When the Ge/Ga₀.₈₁₂₅In₀.₁₈₇₅As interface, (110) orientation, at the in-plane lattice constant of Ge is calculated with HSE06+SOC (remark: this method failed a lab check: barrier for electrons), the electron barrier from the first layer into the second is -0.122 eV. We ran r²SCAN+rVV10 with HSE06 band edges on the SrO-ended SrTiO₃(001) (cubic perovskite structure)–Rh(111) interface and found that its electron barrier is 1.38 eV. When a F4̄3m DyNiSb(110)/I4̄2d CuInS₂(110) junction is calculated with r²SCAN+rVV10 with HSE06 band edges (remark: 4f levels left out), the valence offset (film less substrate) is 0.733 eV and the conduction offset (film less substrate) is -0.0238 eV. When a P3₂21 SiO₂(101̄0)/I4̄2d CuBS₂(101) junction is calculated with r²SCAN+rVV10 with HSE06 band edges, the valence offset (film less substrate) is -3.55 eV and the conduction offset (film less substrate) is 1.58 eV. We ran r²SCAN+rVV10 on Fd3̄m LaMg₂(110)/Fm3̄m Cu(111), coincidence cell 2 and found that its work of separation is 2.40 J/m², its shortest distance across is 2.57 Å and its contact potential is -1.78 eV. When a bilayer with MgCl₂ on top of GeI₂ is calculated with HSE06 with r²SCAN's spin-orbit shift, the calculated lower sheet's gap is 2.66 eV and the calculated upper sheet's gap is 7.44 eV. We ran r²SCAN with HSE06 band edges on Ru₃Hf on top of amorphous SiO₂ (remark: a learned potential made the glass; doubtful) and found that its hole barrier is 4.95 eV. We ran r²SCAN+rVV10 on I4/mmm WSi₂(001)/P6₃/mmc MoS₂(0001), coincidence cell 2 and found that its shortest distance across is 2.49 Å and its interface dipole is -0.318 eV. We ran r²SCAN+rVV10 on Im-3m Na(100) on Pbam Ru5Si3(010) and found that its work of separation is 1.53 J/m², its shortest distance across is 2.87 Å and its contact potential is -2.06 eV. When a P6₃mc BeO(101̄0)/P6₃22 BaAl₂O₄(101̄0) junction, coincidence cell 2 is calculated with r²SCAN+rVV10 with HSE06 band edges, the valence offset (film less substrate) is -0.264 eV and the conduction offset (film less substrate) is 3.70 eV. When a bilayer with SnO on top of SnS₂ is calculated with HSE06 with r²SCAN's spin-orbit shift, the calculated lower sheet's gap is 2.46 eV and the calculated upper sheet's gap is 3.96 eV. We ran r²SCAN+rVV10 on a bilayer with MoS₂ on top of SnS and found that its binding energy is 19.6 meV/Å², its spacing is 3.32 Å and its interface dipole is 0.174 eV. When the Ga₂O₃(100) (β-gallia structure)–Ag(001) interface is calculated with r²SCAN+rVV10 (remark: this method failed a lab check: a work of adhesion's change between two substrates), the work of separation is 0.720 J/m², the work of adhesion (at most twice the metal's surface energy) is 0.723 J/m² and the contact angle is 116 degrees. When ZnS(001) covered by Pb is calculated with r2SCAN, the interface energy is 0.492 J/m². When a bilayer with MoSe₂ on top of In2Se3-tet is calculated with r²SCAN+rVV10 with HSE06 band edges, the electron barrier from the lower sheet into the upper is 0.167 eV. When P-6m2 WN(10-10) on P4mm PbTiO3(100) is calculated with r²SCAN+rVV10, the shortest distance across is 2.13 Å and the interface dipole is 1.05 eV.